With HSE06, we obtain for an InAl3N2P2(11-20) slab (P3m1) (t_film = 7.0 Å) a computed minimum vertical band gap of 1.659 eV.
With HSE06, we obtain for the (001) surface of orthorhombic CsMnO4 (Pnma) (7.9 Å film) a computed minimum vertical band gap of 3.787 eV.
Calculations on a Ca2AgAuAs2(11-20) slab (P-6m2) (t_film = 6.6 Å) with HSE06 yield a computed minimum vertical band gap of 0.648 eV.
With PBEsol, we obtain for a Fr3OI(10-10) slab (P63/mmc) (t_film = 21.1 Å) a computed minimum vertical band gap of 1.470 eV.
With HSE06, we obtain for a Rb4SSe(11-20) slab (R-3m) (t_film = 8.3 Å) a computed minimum vertical band gap of 2.231 eV.
Calculations on a TiMo2SiC4(11-20) slab (P3m1) (t_film = 8.3 Å) with HSE06 yield a computed minimum vertical band gap of 0.390 eV.
Calculations on the (11-20) surface of Ta2TiSiC4 (P3m1) (4.9 Å film) with HSE06 yield a computed minimum vertical band gap of 0.767 eV.
Calculations on a Cs2TlVSe4(1 0 0) slab (I-42m) (t_film = 12.7 Å) with HSE06 yield a computed minimum vertical band gap of 2.227 eV.